Calculated properties

optB88-vdW//rev-vdW-DF2 predicts that SiCl* dissociation to Cl* and Si* on the Mo(111) surface (remark: not checked against measurements) has a Δ$_{r}$E for separately adsorbed species of -1.30 eV.
RPBE//rev-vdW-DF2 predicts that Ru(CH$_{3}$C(O)CHC(CH$_{2}$)O)* → Ru* + CH$_{3}$C(O)CHC(CH$_{2}$)O* on Ru(10$\bar{1}$1) (remark: this method puts whole depositions too far uphill) has a Δ$_{r}$E for separately adsorbed species of -0.18 eV.